Q: What does RPBE + Boltzmann transport give for C14 Laves phase LuOs2 (remark: the same calculation in r2SCAN missed its lab check; the mean free path is too short for Boltzmann transport to be reliable)?
A: The a-axis phonon-limited resistivity at 373 K is 144 uOhm cm, the ρ_ph along the c axis at 373 K is 57.4 uOhm cm and the average electrical resistivity over crystal directions at 373 K, phonon scattering only is 96.0 uOhm cm.

Q: What does DD-r2SCAN give for a H interstitial defect neighboring the vacancy in diamond cubic silicon [Fd-3m] (μ_tot(q = 0) = 1 μB, μ_tot(q = -1) = 2 μB) (remark: the spin is unsure; such values missed their lab check)?
A: The Franck–Condon relaxation energy in charge state 0 after a vertical transition from charge state -1 is 0.18 eV, the Huang-Rhys parameter for charge state 0, from the relaxed geometry of charge state -1 is 13, the effective phonon energy ħΩ in charge state 0, along the 0/-1 configuration coordinate is 14 meV, the Franck–Condon relaxation energy in charge state -1 after a vertical transition from charge state 0 is 0.22 eV, the Huang-Rhys parameter for charge state -1, from the relaxed geometry of charge state 0 is 16 and the effective phonon energy ħΩ in charge state -1, along the 0/-1 configuration coordinate is 14 meV.